DFT results

## TiSi2 in Cmcm, 0.2 at.% excess Ti
RPBE + transition-state theory with r2SCAN vibrations results
remark: the same calculation in r2SCAN missed its lab check on diffusion in compounds; leaves out a mechanism that could be faster; a lower path may exist
Arrhenius activation energy of the b-axis net-transport diffusion coefficient (not the tracer one) of Si at 300 °C: 1.67 eV
log10 D_Si (cm²/s) at 100 °C, ∥ b, net transport, not tracer: -25.3
log10 D_Si (cm²/s) at 300 °C, ∥ b, net transport, not tracer: -17.3
log10 D_Si (cm²/s) at 400 °C, ∥ b, net transport, not tracer: -15.1

## Y_Hf defect in a free-standing 1T-HfS2 monolayer
r2SCAN+rVV10 + spin-orbit coupling results
remark: depends on the cell's size; such values missed their lab check
charge-state transition level (+/0) referenced to the VBM: -0.77 eV
charge-state transition level (+/0) under the CBM: 2.33 eV
Fermi-level position of the +1/0 charge-state transition, with the vacuum level as zero: -7.41 eV